## ordered Cd$_{0.875}$Hg$_{0.125}$S in Cm, no. 8, (010) biaxial strain, ε = +1%
PBEsol results
lattice constant a: 13.60 Å
lattice constant b: 8.173 Å
lattice constant c: 7.232 Å
density: 5.140 g/cm³
mean distance to the nearest neighbour: 2.532 Å
shortest distance from Hg to its first shell of neighbours: 2.553 Å

## WVS3Se in P3m1
PBE results
magnetic moment: 0.14 μB per atom